monoclinic ordered Sn₀.₃₁₂₅Ge₀.₆₈₇₅ (Pm) (-0.8% biaxial strain in the (001) plane) was studied in PET-OMat-S (machine-learned potential), where its energy relative to the unstrained cell equals 1.175 meV/atom and its mean in-plane stress, positive in tension equals -0.854 GPa. monoclinic ordered Hf₀.₁₂₅Ti₀.₈₇₅Si (Pm) (-1% uniaxial strain along [010]) was studied in MACE-MPA-0 (machine-learned potential), where its energy relative to the unstrained cell equals 0.894 meV/atom and its uniaxial stress, positive in tension equals -1.869 GPa. Within Stillinger-Weber (force field), rhombohedral ordered CdS₀.₂Se₀.₈ (R3m) (+1% biaxial strain in the (001) plane) is found to have an energy relative to the unstrained cell of 1.955 meV/atom and a mean in-plane stress, positive in tension of 1.144 GPa. Within PBE+D3(BJ), orthorhombic CsSnBr₂I (Amm2) (+2% uniaxial strain along [001], other dimensions held) is found to have an energy relative to the unstrained cell of 1.814 meV/atom and a uniaxial stress, positive in tension of 0.661 GPa. Within PET-OMat-S (machine-learned potential), monoclinic Ba₃Cd₂Sb₄ (C2/m) (+1% uniaxial strain along [010]) is found to have an energy relative to the unstrained cell of 0.362 meV/atom and a uniaxial stress, positive in tension of 0.343 GPa. cadmium gallate spinel (+1% biaxial strain in the (001) plane, other dimensions held) was studied in GFN1-xTB (tight binding), where its energy relative to the unstrained cell equals 1.325 meV/atom and its mean in-plane stress, positive in tension equals 1.687 GPa. orthorhombic PVO₄ (Cmmm) (+1.2% biaxial strain in the (001) plane) was studied in PET-OMat-S (machine-learned potential), where its energy relative to the unstrained cell equals 3.366 meV/atom and its mean in-plane stress, positive in tension equals 4.714 GPa. tetragonal ordered Si₀.₂₅Ge₀.₇₅ (P-4m2) (+1.2% biaxial strain in the (001) plane) was studied in DFT-LDA, where its energy relative to the unstrained cell equals 2.829 meV/atom and its mean in-plane stress, positive in tension equals 1.750 GPa. Within MACE-MPA-0 (machine-learned potential), monoclinic Ti₂NiCu (P2₁/m) (+0.75% uniaxial strain along [001]) is found to have an energy relative to the unstrained cell of 0.404 meV/atom and a uniaxial stress, positive in tension of 1.236 GPa. Ta₃AlC₂ MAX phase (+2% biaxial strain in the (0001) plane) was studied in PET-OMAD-S (machine-learned potential), where its energy relative to the unstrained cell equals 9.600 meV/atom and its mean in-plane stress, positive in tension equals 5.584 GPa. Within PET-OMAD-S (machine-learned potential), AlB2-type niobium diboride (+1.2% biaxial strain in the (0001) plane) is found to have an energy relative to the unstrained cell of 4.230 meV/atom and a mean in-plane stress, positive in tension of 7.116 GPa. Ga6PAs2Sb3 (Pm) (-1.5% uniaxial strain along [001]) was studied in DFT (PBE), where its energy relative to the unstrained cell equals 1.876 meV/atom and its uniaxial stress, positive in tension equals -1.438 GPa. Within DFT (PBEsol), orthorhombic Sc₂InN₃ (Immm) (+4.5% shear strain between [100] and [010]) is found to have an energy relative to the unstrained cell of 11.00 meV/atom and a shear stress of 6.697 GPa. Within DFT (PBEsol), high quartz (silica) (+1% uniaxial strain along [11-20], other dimensions held) is found to have an energy relative to the unstrained cell of 0.697 meV/atom and a uniaxial stress, positive in tension of 1.971 GPa. Within SevenNet-l3i5 (machine-learned potential), wurtzite indium arsenide (-2.4% biaxial strain in the (11-20) plane) is found to have an energy relative to the unstrained cell of 8.733 meV/atom and a mean in-plane stress, positive in tension of -1.959 GPa. Within PBE+D3(BJ), trigonal ordered In₀.₁₂₅Ga₀.₈₇₅Se (P3m1) (-4.5% biaxial strain in the (0001) plane, other dimensions held) is found to have an energy relative to the unstrained cell of 39.68 meV/atom and a mean in-plane stress, positive in tension of -6.196 GPa.